{"formula": "cubic Au3Zn", "sg": "Pm-3m", "xc": "HSEsol", "bulk modulus [GPa]": 159}
{"formula": "monoclinic Mg2S3O", "sg": "P21", "xc": "PBEsol", "bulk modulus [GPa]": 72}
{"formula": "monoclinic ordered Ge0.75Sn0.25O2", "sg": "C2/m", "xc": "PBEsol", "bulk modulus [GPa]": 217}
{"formula": "monoclinic ordered YSn0.25Ge0.75", "sg": "Cm", "xc": "MACE-MPA-0 (machine-learned potential)", "bulk modulus [GPa]": 74}
{"formula": "trigonal ScLiTe2", "sg": "P-3m1", "xc": "PET-OMAD-S (machine-learned potential)", "bulk modulus [GPa]": 33}
{"formula": "trigonal InTl7S4", "sg": "P3m1", "xc": "PBEsol", "remark": "doubtful: it relaxed to a cell whose proportions differ from the given one's by over 8%", "bulk modulus [GPa]": 23}
{"formula": "La2ZnPdO6", "sg": "R-3", "xc": "PBEsol", "bulk modulus [GPa]": 166}
{"formula": "triclinic ordered GaTe0.5S2.5", "sg": "P1", "xc": "PBEsol", "bulk modulus [GPa]": 20}
{"formula": "monoclinic CaOCl", "sg": "C2/m", "xc": "MACE-MPA-0+D3(BJ) (machine-learned potential)", "bulk modulus [GPa]": 38}
{"formula": "Sr2CuAg", "sg": "P4/mmm", "xc": "PET-OMAD-S (machine-learned potential)", "bulk modulus [GPa]": 32}
{"formula": "orthorhombic Al4Ni2IrPt", "sg": "Pmm2", "xc": "PBEsol", "bulk modulus [GPa]": 197}
{"formula": "hexagonal SnInV4C2", "sg": "P-6m2", "xc": "PET-MAD-S 1.6 (machine-learned potential)", "bulk modulus [GPa]": 141}
{"formula": "orthorhombic Nb2Hf2CN2", "sg": "Imm2", "xc": "MACE-MPA-0 (machine-learned potential)", "bulk modulus [GPa]": 250}
{"formula": "monoclinic NiP2", "sg": "C2/c", "xc": "r2SCAN", "bulk modulus [GPa]": 121}
{"formula": "cubic PbHgMg2", "sg": "Fm-3m", "xc": "BLYP", "bulk modulus [GPa]": 32}
{"formula": "rhombohedral Hg3S2Te", "sg": "R3m", "xc": "Stillinger-Weber (force field)", "bulk modulus [GPa]": 56}
{"formula": "CoAuSn2", "sg": "P-3m1", "xc": "PBEsol", "bulk modulus [GPa]": 120}
{"formula": "triclinic ordered In0.75Ga0.25TeI", "sg": "P1", "xc": "HSE06+D3(BJ)", "bulk modulus [GPa]": 19}
{"formula": "tetragonal Al2CuLiTe4", "sg": "I-4", "xc": "PET-MAD-S 1.6 (machine-learned potential)", "bulk modulus [GPa]": 40}
{"formula": "cubic Co3MnSe4", "sg": "P-43m", "xc": "PBEsol", "bulk modulus [GPa]": 60}
{"formula": "Ta3Mn", "sg": "P4/mmm", "xc": "r2SCAN", "bulk modulus [GPa]": 216}
{"formula": "tetragonal TiVSi", "sg": "I4/mmm", "xc": "PBEsol", "bulk modulus [GPa]": 161}
{"formula": "trigonal Cu2Be2Ca3As4", "sg": "P-3m1", "xc": "PET-OMAD-S (machine-learned potential)", "bulk modulus [GPa]": 69}
{"formula": "tetragonal PbZnAg2Te4", "sg": "I-4", "xc": "SevenNet-l3i5 (machine-learned potential)", "bulk modulus [GPa]": 31}
{"formula": "Hf2TiAl", "sg": "Fm-3m", "xc": "HSE06", "remark": "doubtful", "bulk modulus [GPa]": 115}
{"formula": "CrCoNi2", "sg": "P4/mmm", "xc": "MACE-MPA-0 (machine-learned potential)", "bulk modulus [GPa]": 212}
{"formula": "tetragonal Rb2SF4Br2", "sg": "I4/mmm", "xc": "SevenNet-l3i5 (machine-learned potential)", "bulk modulus [GPa]": 13}
{"formula": "In2PAs", "sg": "I-42d", "xc": "PET-OMAD-S (machine-learned potential)", "bulk modulus [GPa]": 59}
{"formula": "Ta2TiN3", "sg": "Cm", "xc": "PBEsol", "bulk modulus [GPa]": 330}
{"formula": "rhombohedral KN3", "sg": "R-3m", "xc": "WC", "bulk modulus [GPa]": 18, "observed": "KN3 (I4/mcm): bulk modulus = 18.6 GPa"}
{"formula": "tetragonal ZnTi4", "sg": "I4/mmm", "xc": "HSE06", "remark": "doubtful: it relaxed to a cell whose proportions differ from the given one's by over 8%", "bulk modulus [GPa]": 122}
{"formula": "monoclinic B2Al2PAs3", "sg": "Cm", "xc": "PET-OMat-S+D3(BJ) (machine-learned potential)", "bulk modulus [GPa]": 90}